DFT results

Formula	Space group	Case	Theory	Remark	E_f [eV]
scandium indium sulfide (Sc2InS4)	I41/amd	neutral In vacancy, 28-atom supercell, elemental reference states	DFT (LDA)	doubtful: it includes the strain energy of another functional's geometry	0.21
intermetallic CoAl3	Cmcm	neutral Co vacancy, in the aluminum-rich limit, using a cell of 24 atoms	DFT-PBEsol	-	0.41
Ga7N2P2As3	P1	neutral P-on-N antisite (site 1 of 2), 28-atom supercell, elemental reference states	SevenNet-0 (machine-learned potential)	-	-0.78
indium aluminum antimonide (In3AlSb4)	Amm2	neutral In vacancy (site 2 of 2), 32-atom supercell, elemental reference states	MACE-MPA-0 (machine-learned potential)	-	1.33